Ni2CuZn in P4/mmm by r2SCAN meta-GGA => optical dielectric constant (real part, 633 nm) -7.4, imaginary permittivity ε″ at 633 nm 19
CaAuSb in R3m by r2SCAN+rVV10 => optical dielectric constant (real part, 633 nm) 10, imaginary permittivity ε″ at 633 nm 15
Zr2Rh3Cu4 in C2/m by r2SCAN meta-GGA => optical dielectric constant (real part, 633 nm) 9.6, imaginary permittivity ε″ at 633 nm 22
LaCu2Al5 in Immm by r2SCAN meta-GGA => optical dielectric constant (real part, 633 nm) 2.0, imaginary permittivity ε″ at 633 nm 34